DFT (r2SCAN) gives V3Pd2Pt [P4/mmm] a density of states within about 0.2 eV of the Fermi level of 0.793 states/eV per atom, a shear modulus (Hill average) of 116.5 GPa, a Young's modulus (Hill average) of 299.1 GPa, an elastic constant C11 of 478.4 GPa, an elastic constant C12 of 60.03 GPa and an elastic constant C13 of 156.8 GPa.
HISS gives Sc4PdPt2Ga [R-3m] (-1.5% uniaxial strain along [0001]) a density of states within about 0.2 eV of the Fermi level of 0.453 states/eV per atom.